r²SCAN+rVV10 predicts that orthorhombic antipolar Hf<sub>0.5</sub>Zr<sub>0.5</sub>O<sub>2</sub> (space group No. 61, Pbca) containing gallium on 12.5% of its cation sites and charge-balancing oxygen vacancies on 3.12% of its O sites (fully relaxed, single Hf<sub>14</sub>Zr<sub>14</sub>Ga<sub>4</sub>O<sub>62</sub> SQS) has an effective coordination of O atoms of 3.3 and an average first-shell bond length of O of 2.112 Å.
r²SCAN+rVV10 gives Mg-substituted polar orthorhombic Hf<sub>0.5</sub>Zr<sub>0.5</sub>O<sub>2</sub> with Mg on 3.12% of cation sites and 1.56% of the O sites vacant to compensate it ((001) film, in-plane biaxial strain +3%, a single quasi-random Zr<sub>16</sub>Hf<sub>15</sub>MgO<sub>63</sub> configuration) an effective coordination of O atoms of 3.2 and an average first-shell bond length of O of 2.146 Å.
r²SCAN+rVV10 predicts that tetragonal (P42/nmc) HfO<sub>2</sub> co-doped with Gd on 12.5% and Ce on 6.25% of the cation sites, with compensating vacancies on 3.12% of the O sites (fully relaxed, single Hf<sub>26</sub>Gd<sub>4</sub>Ce<sub>2</sub>O<sub>62</sub> SQS) (remark: the tetragonal cell is distorted, and is tetragonal only on average) has an effective coordination of O atoms of 3.4 and an average first-shell bond length of O of 2.157 Å.
r²SCAN+rVV10 gives tetragonal (P42/nmc) Hf<sub>0.5</sub>Zr<sub>0.5</sub>O<sub>2</sub> doped with 18.8 at.% Ti (cation basis) (fully relaxed, single Hf<sub>13</sub>Zr<sub>13</sub>Ti<sub>6</sub>O<sub>64</sub> SQS) (remark: the tetragonal cell is distorted, and is tetragonal only on average) an effective coordination of O atoms of 3.0 and an average first-shell bond length of O of 2.079 Å.